Calculated properties

Within PBEsol, a neutral Si vacancy (site 3 of 3) in Ge5Si3 [R3m] (32-atom cell, Si-rich) (remark: doubtful) is found to have a formation energy of 2.17 eV.
A neutral Li self-interstitial (Li$_\text{i}$) in ordered Na$_{0.5}$Li$_{0.5}$NbO$_3$ [R3] (cell size N$_{atoms}$ = 40) was studied in HSE06@PBE, where its theoretical widest gap near the Fermi level equals 4.945 eV, its theoretical gap between filled and empty levels equals 0.862 eV, its net spin moment of the cell equals 0.989 μB and its largest spin moment on one atom equals 0.364 μB.
Within PBEsol, the (100) surface of CuSe2 [Pnnm] (9.9 Å film) is found to have a surface energy of 0.54 J/m².
Within WC, SrNi2As2 [I4/mmm] (under +1.2% of biaxial strain in the (001) plane (on the ordered crystal's own axes)) is found to have a density of states within about 0.4 eV of the Fermi level of 0.639 states/eV per atom.